At the DFT (r2SCAN) level, the orthorhombic Zn3Cs2S4(123) surface [Ibam] shows a specific surface energy of 0.32 J m-2. At the DFT (r2SCAN) level, the langasite-type STGS(10-10) surface shows a specific surface energy of 1.13 J m-2.